Calculated properties

Q: What does DFT (r2SCAN) give for the (10-10) surface of Cu3Sn in P63/mmc (9.5 Å film)?
A: The work function is 4.41 eV.